interstitial C close to the interfaces between SiO2 and both polar basal faces of 4H-SiC (model 3) (C-face 4H-SiC(000-1)/SiO2 interface 2, 5.4 Å on the 4H-SiC side, 1 C + 2 Si coordination for charge +2, 4 Si coordination for charge -2) was studied in DFT-HSE06 (remark: one site in one model; the defect moves or rebonds away from this site; its depth differs with its charge; this method missed its lab check), where its E_t − E_v (-1/-2), 4H-SiC equals 2.98 eV, its -1/-2 ionization level below the CBM of 4H-SiC equals 0.15 eV, its ε(-1/-2) − E_VBM, a-SiO2 equals 5.69 eV and its E_c − E(-1/-2), amorphous SiO2 equals 1.78 eV.